DFT results

Crystal & System & Method & d_min(N_ads-Cu_surf) [Å] \\
\hline
atomic N adsorbed on bare Cu(110) & coverage 0.93 per nm² & rev-vdW-DF2 & 1.96 \\